Simulation summary

Calculations on the recoil ejection of AlF2 from the surface of reconstructed a-Al2O3 surface with OH, further modified with 1.8 HF per nm² (kick along the outward normal to the group AlF2 as a whole, which has 2 Al-O bonds to the surface and whose Al lies 1.68 Å below the highest atom, 1.11 nm² cell at 0 K, one trajectory after a recoil of 18.77 eV, the departing fragment being the kicked atoms with any ligands that hung on them, less any that have broken away) with r²SCAN molecular dynamics (remark: may be off, as the trajectory didn't conserve energy well; a learned potential made the glass) yield an E_⊥ of the departing fragment at 7.25 fs of 17.44 eV, an E_⊥ of the departing fragment at 14.61 fs of 15.13 eV, an E_⊥ of the departing fragment at 22.21 fs of 12.82 eV, an E_⊥ of the departing fragment at 30.25 fs of 10.73 eV, an E_⊥ of the departing fragment at 40.46 fs of 8.57 eV and an E_⊥ of the departing fragment at 50.96 fs of 6.75 eV.